DFT results

- ruthenium (P6_3/mmc, No. 194), under a constant hydrostatic pressure of 4 GPa, in shear on (0001) along [1-100], other stresses relaxed, stress and strain counted from the hydrostatic state: DFT-r2SCAN smallest ruthenium–ruthenium separation at maximum stress between atoms that were neighbours at zero strain 2.53 angstrom, length of the longest original Ru–Ru bond at the stress maximum 2.87 angstrom